{"formula": "monoclinic hafnium oxide", "sg": "P21/c, #14", "case": "vacancy on the Hf sublattice (V_Hf), charge +1, spin 1/2, about C1 symmetry", "xc": "r2SCAN on HSE06 geometries", "remark": "a lower, rearranged state exists; the state is in doubt", "net spin on all the Hf atoms [electrons]": -0.03, "net spin on all the O atoms [electrons]": 1.03}
{"formula": "HfZrO4 (HZO)", "sg": "Pc, #7", "case": "vacancy on the Hf sublattice (V_Hf), polar orthorhombic phase, Hf and Zr in alternate (001) planes, charge -3, spin 1/2, about C1 symmetry", "xc": "HSE", "remark": "this charge is never the stable one", "net spin on all the Hf atoms [electrons]": -0.01, "net spin on all the O atoms [electrons]": 1.02, "net spin on all the Zr atoms [electrons]": -0.01}